compound & space group & case & functional & result & lab value \\
\hline
LiPd2Zn & Fm-3m & - & PBEsol & ΔHf -0.56 eV/atom & - \\
C2H6Cd & P21/c & at 2 GPa & vdW-DF & calculated bandgap 4.05 eV & - \\
Pd3Co & P6_3/mmc & (0001) plane strained biaxially by +1.5% & LDA & DOS within ~0.2 eV of EF 1.460 states/eV per atom; spin polarization P close to the Fermi level -75.52 %; largest single-site spin moment (m_max) 2.116 Bohr magnetons & unstrained Pd3Co (phase not stated): ordered moment = 1.92 μB (for Co, neutron diffraction) \\
ScRhH6 & R-3m & - & r2SCAN & ΔHf -0.29 eV/atom & - \\
Mn2Rh3Sb & P-3m1 & +3% biaxial strain in the (0001) plane & AM05 & DOS within ~0.2 eV of EF 0.598 states/eV per atom; spin polarization P close to the Fermi level -2.75 %; largest single-site spin moment (m_max) 3.747 Bohr magnetons & - \\
BaCo2Pb2 & I4/mmm & - & WC & DOS within ~0.2 eV of EF 0.819 states/eV per atom; spin polarization P close to the Fermi level -9.16 %; largest single-site spin moment (m_max) 0.636 Bohr magnetons & - \\
SrMgS2O8 & R-3 & - & r2SCAN+rVV10 & calculated bandgap 7.03 eV & - \\
USb2 & P4/nmm & +1% uniaxial strain along [110] & PBEsol & average Poisson strain -0.188 % & - \\
CeNiAlSn3 & Cmcm & - & r2SCAN & DOS within ~0.4 eV of EF 1.089 states/eV per atom & - \\
Ag2Ge4O9 & Pca21 & - & HSE06 & ρ 5.716 g/cm³; mean NN distance 1.835 Å; lattice constant a 16.28 Å; lattice parameter b 4.795 Å; c-axis lattice parameter 9.678 Å; mean radius of the first coordination shell around the silver site 2.394 Å & - \\
Zr2Sn & Pnma & - & r2SCAN & ΔHf -0.54 eV/atom & - \\
Mn2AuSnS4 & I-42m & - & r2SCAN & DOS within ~0.2 eV of EF 0.570 states/eV per atom; largest single-site spin moment (m_max) 4.050 Bohr magnetons & - \\